RuCu<sub>2</sub>Al<sub>7</sub> intermetallic (P4/mnc, tetragonal), (102) slab by r2SCAN => electron work function 4.2 eV
ordered In<sub>0.5</sub>Ga<sub>0.5</sub>Bi (I-42d, tetragonal), (110) slab by PBEsol => electron work function 4.1 eV
Sc<sub>4</sub>SiTe<sub>3</sub> (P2/c, monoclinic), (010) slab by r2SCAN+rVV10 => electron work function 3.5 eV
yttrium silver antimonide YAgSb<sub>2</sub> (P4/nmm, tetragonal), (001) slab by r2SCAN => electron work function 4.8 eV
Th3Cd2C (Cmmm), (061) surface by r2SCAN => electron work function 3.1 eV
tantalum chromium carbide Ta<sub>2</sub>Cr<sub>2</sub>C<sub>3</sub> (C2/m, monoclinic), (001) slab, NM calculation by PBEsol => electron work function 4.4 eV
NdMg<sub>4</sub>Ga<sub>2</sub> intermetallic (P4<sub>2</sub>/mnm, tetragonal), (100) slab by r2SCAN => electron work function 3.9 eV
BaAuGa intermetallic (P2<sub>1</sub>3, cubic), (201) slab by r2SCAN => electron work function 3.0 eV
tetragonal pentatungsten trisilicide, (211) slab by r2SCAN => electron work function 4.6 eV
MgTi4Co5 (R-3m), (11-20) surface by r2SCAN => electron work function 4.3 eV
VPt<sub>8</sub> intermetallic (I4/mmm, tetragonal), (301) slab by r2SCAN => electron work function 5.5 eV
ordered Sc<sub>4.5</sub>Al<sub>1.5</sub>N (P-3m1, trigonal), (10-10) slab by r2SCAN => electron work function 3.5 eV